DFT results

ZrO2 (zirconium oxide) in P21/c, baddeleyite structure, a < b < c, β = 99°, (110)[00-1] shear, all other stress components relaxed | r2SCAN | shear modulus G at small strain: 80 GPa